compound & symmetry & method & remark & result \\
\hline
NbVAs$_{4}$ & Cm & GGA-PBE & doubtful & shear modulus (Hill average) 92.41 GPa; Young's modulus (Hill average) 221.6 GPa; Poisson's ratio (Hill average) 0.199; longitudinal speed of sound in a polycrystal 5.899 km/s; transverse speed of sound in a polycrystal 3.615 km/s; elastic Debye temperature 458.9 K \\
Mo$_{2}$CrN$_{3}$ & R32 & GGA-PBE & - & volume 10 Å³ per atom \\